Simulation summary

1. Ag₂ScAl in #225: LAK (remark: not checked against measurements) Fermi surface area (both spin channels included) 20.1 Å⁻², average carrier speed at the Fermi level 6.63 ×10⁵ m/s, N(EF) 0.367 states/(eV atom)
2. WRh₃ in #194: TASK (remark: not checked against measurements) Fermi surface area (both spin channels included) 30.0 Å⁻², average carrier speed at the Fermi level 4.53 ×10⁵ m/s, N(EF) 0.742 states/(eV atom)
3. ThCr2Si2-type YIr₂Si₂: TASK (remark: not checked against measurements) Fermi surface area (both spin channels included) 17.7 Å⁻², average carrier speed at the Fermi level 7.50 ×10⁵ m/s, N(EF) 0.329 states/(eV atom)
4. Heusler LuCu₂In in #225: HSE06 (remark: not checked against measurements) Fermi surface area (both spin channels included) 20.0 Å⁻², average carrier speed at the Fermi level 9.02 ×10⁵ m/s, N(EF) 0.263 states/(eV atom)